Task: estimate the DFT (PBEsol) result for Ba2SrNSb (space group P4/mmm, #123).
Answer: elastic stiffness constant C44 34.29 GPa, Voigt-Reuss-Hill Poisson ratio ν_VRH 0.217, polycrystalline longitudinal sound velocity 3.934 km/s, aggregate shear-wave velocity V_S 2.364 km/s and Debye temperature from elastic constants 249.2 K